Mg₂Ba₂Se₃S (space group Pmm2) by PET-MAD-S 1.6 (machine-learned potential) => G_VRH 23.78 GPa, VRH Young's modulus 60.77 GPa, largest normal-mode wavenumber at the simulation cell's Brillouin-zone center 313.5 cm⁻¹, ΔE_mix vs. Pmmn BaMgS₂ and Pmmn BaMgSe₂ -8.478 meV/atom, Hill-averaged Poisson ratio 0.278, aggregate compressional wave velocity VP 4.190 km s⁻¹
AlZn₂AgS₄ (space group I-42m) by PET-MAD-S 1.6 (machine-learned potential) => G_VRH 25.72 GPa, VRH Young's modulus 68.74 GPa, elastic constant C11 92.74 GPa, elastic constant C12 59.86 GPa, elastic constant C13 59.75 GPa, elastic constant C33 87.27 GPa
InKSe (space group Cmcm) by DFT (r2SCAN) => G_VRH 14.40 GPa, VRH Young's modulus 36.69 GPa, Hill-averaged Poisson ratio 0.274, aggregate compressional wave velocity VP 3.368 km s⁻¹, S-wave velocity of the polycrystalline material 1.878 km s⁻¹
InLa₂SrN (space group P4/mmm) by PET-OMat-S (machine-learned potential) => G_VRH 35.66 GPa, VRH Young's modulus 87.45 GPa, elastic constant C11 106.0 GPa, elastic constant C12 39.23 GPa, elastic constant C13 27.61 GPa, elastic constant C33 83.99 GPa
ordered Ba₀.₅Sr₀.₅Cu₂ (space group P6/mmm) by PET-OMat-S (machine-learned potential) => G_VRH 19.81 GPa, VRH Young's modulus 51.03 GPa, elastic constant C11 71.14 GPa, elastic constant C12 35.28 GPa, elastic constant C13 24.38 GPa, elastic constant C33 55.88 GPa
Al₇PAs₄Sb₂ (space group R3m) by PET-MAD-S 1.6 (machine-learned potential) => G_VRH 35.91 GPa, VRH Young's modulus 90.59 GPa, elastic constant C11 114.8 GPa, elastic constant C12 39.22 GPa, elastic constant C13 32.72 GPa, elastic constant C33 131.2 GPa
Al4P2AsSb (space group I-4) by PET-OMat-S (machine-learned potential) => G_VRH 38.80 GPa, VRH Young's modulus 97.93 GPa, elastic constant C11 104.2 GPa, elastic constant C12 50.03 GPa, elastic constant C13 51.54 GPa, elastic constant C33 102.4 GPa
GaAlIn₂SbAs₃ (space group Cm) by DFT (PBEsol) => G_VRH 29.68 GPa, VRH Young's modulus 75.93 GPa, largest normal-mode wavenumber at the simulation cell's Brillouin-zone center 344.8 cm⁻¹, ΔE_mix vs. Cm In₂Al₂SbAs₃ and Cm In₂Ga₂SbAs₃ 9.465 meV/atom, Hill-averaged Poisson ratio 0.279, calculated Vickers hardness (empirical relation) 4.481 GPa
LiAg₂AsTeSe₃ (space group P1) by DFT (PBEsol) => G_VRH 8.38 GPa, VRH Young's modulus 22.59 GPa, largest normal-mode wavenumber at the simulation cell's Brillouin-zone center 373.7 cm⁻¹, ΔE_mix vs. I-4 Ag₂LiAsSe₄ and I-4 Ag₂LiAsTe₄ -8.700 meV/atom, Hill-averaged Poisson ratio 0.348, aggregate compressional wave velocity VP 2.534 km s⁻¹
ordered SnSe₀.₈Te₀.₂ (space group I4/mmm) by DFT (PBEsol) => G_VRH 28.08 GPa, VRH Young's modulus 71.67 GPa, elastic constant C11 89.60 GPa, elastic constant C12 59.77 GPa, elastic constant C13 9.80 GPa, elastic constant C33 142.4 GPa
LuClI2 (space group P21/m) by PET-OMat-S+D3(BJ) (machine-learned potential) => G_VRH 8.37 GPa, VRH Young's modulus 21.29 GPa, largest normal-mode wavenumber at the simulation cell's Brillouin-zone center 229.5 cm⁻¹, Hill-averaged Poisson ratio 0.271
YRuIr (space group Imma) by PET-OMAD-S (machine-learned potential) => G_VRH 64.11 GPa, VRH Young's modulus 172.5 GPa, Hill-averaged Poisson ratio 0.345, aggregate compressional wave velocity VP 4.712 km s⁻¹, S-wave velocity of the polycrystalline material 2.291 km s⁻¹, θD^el 296.2 K
SnZn₄SiO₈ (space group I-4) by DFT (PBEsol) => G_VRH 31.24 GPa, VRH Young's modulus 86.02 GPa, largest normal-mode wavenumber at the simulation cell's Brillouin-zone center 844.9 cm⁻¹, Hill-averaged Poisson ratio 0.377, aggregate compressional wave velocity VP 5.526 km s⁻¹, S-wave velocity of the polycrystalline material 2.459 km s⁻¹
Mg2SiGeAs4 (space group I-4) by PET-OMAD-S (machine-learned potential) => G_VRH 24.91 GPa, VRH Young's modulus 65.25 GPa, largest normal-mode wavenumber at the simulation cell's Brillouin-zone center 377.8 cm⁻¹, ΔE_mix vs. I-42d MgSiAs₂ and I-42d MgGeAs₂ -0.321 meV/atom, Hill-averaged Poisson ratio 0.310, aggregate compressional wave velocity VP 4.824 km s⁻¹
CoHfP (space group P-62m) by MACE-MPA-0 (machine-learned potential) => G_VRH 94.94 GPa, VRH Young's modulus 249.4 GPa, elastic constant C11 308.1 GPa, elastic constant C12 151.5 GPa, elastic constant C13 182.7 GPa, elastic constant C33 374.2 GPa
Zn₂Cd₂STe₃ (space group P3m1) by DFT (PBEsol) => G_VRH 15.79 GPa, VRH Young's modulus 42.59 GPa, elastic constant C11 64.31 GPa, elastic constant C12 37.44 GPa, elastic constant C13 32.25 GPa, elastic constant C33 92.57 GPa